DFT results

r2SCAN run on tetragonal HfRu3Sc2 (P4/mmm, #123), (101) face, 12.1 Å film finished: surface energy = 2.46 J/m²
PBEsol+U+D3 run on Rb2NaCuF6 (Fm-3m), Ag substituting for Cu, 1 in 4 finished: net spin moment of the cell = 4 μB, largest spin moment on one atom = 1.117 μB